First-principles data

According to DFT-r2SCAN, monoclinic LiScSi2O6 in P21/c, #14 has an electronic contribution to the dielectric constant from r2SCAN of 2.98. At the constrained RPA (on PBEsol's bands without spin) level, CuZrF6 in I4/m shows a cRPA Hubbard U for the frontier d bands of 6.8 eV, a constrained-RPA Hund's rule coupling in the frontier d manifold of 0.67 eV, a correlation strength U/W of the frontier d bands from constrained RPA of 11.60 and a ratio of the intersite electron-transfer energy cost to the hopping-induced orbital broadening of 9.68. According to DFT-r2SCAN, monoclinic OsSiSe in P21/c, #14 has a ΔEf of -0.25 eV per atom. According to DFT-r2SCAN, hexagonal Na3Sn2NbN4 in P63/mmc, #194 has a ΔEf of -0.46 eV per atom.